gaseous In2(C7H10F6NO2)2(Me)4 in the saturated vapor over solid In2(C7H10F6NO2)2(Me)4 (C7H10F6NO2 has SMILES COCCNCC([O-])(C(F)(F)F)C(F)(F)F), molecular crystal, space group P21/c, 2 formula units per primitive cell / rev-vdW-DF2 (remark: this method missed its lab check on differences between like compounds; melting and decomposition are ignored; this method overstates metal-organics' vapor pressures, on average over tenfold; this functional's sublimation energies depend on the pseudopotentials) / mole fraction (at the temperature where the vapor pressure is 1 Torr): 0.0023
the gas-phase dissociative ionization e⁻ + tBuNHNH2 → NHtBu⁺ (rearranged) + NH2 + 2 e⁻, parent molecule: tert-butylhydrazine / PBE0-D3(BJ)//ωB97X-D3(BJ) / thermochemical threshold energy at 0 K: 7.57 eV